Calculated properties

Compound	System	Functional	Remark	Average phonon-defect scattering rate at 2 THz due to the mass difference only [ns⁻¹]	Average phonon-defect scattering rate at 3 THz due to the mass difference only [ns⁻¹]	Average phonon-defect scattering rate at 4 THz due to the mass difference only [ns⁻¹]	Average phonon-defect scattering rate at 6 THz due to the mass difference only [ns⁻¹]	Average phonon-defect scattering rate at 8 THz due to the mass difference only [ns⁻¹]	Average phonon-defect scattering rate at 12 THz due to the mass difference only [ns⁻¹]
3C-SiC	Hf on the Si site, charge q = 0, n_def = 1×10²⁰ cm⁻³	HSE06 (partly with r²SCAN force constants) + T-matrix and Boltzmann transport	the same calculation in r2SCAN missed its lab check; from a small supercell, whose images affect the defect strongly	2.9	34	520	150	67	63